{"compound": "Rb₂LiAsF₆", "space_group": "Fm-3m, #225", "method": "DFT-PBEsol", "remark": "doubtful: two programs disagree under PBEsol", "wavenumber of the lowest-lying optical phonon at the Brillouin zone centre (negative if imaginary) [cm^-1]": -88.65}
{"compound": "strontium gallate", "space_group": "Fd-3m, #227", "system": "using the SrSc₂O₄ cell parameters", "method": "DFT-PBEsol", "wavenumber of the lowest-lying optical phonon at the Brillouin zone centre (negative if imaginary) [cm^-1]": -72.70, "one-third of the trace of the high-frequency dielectric tensor": 4.415, "orientationally averaged refractive index in the long-wavelength limit": 2.101, "ne − no": 0.000}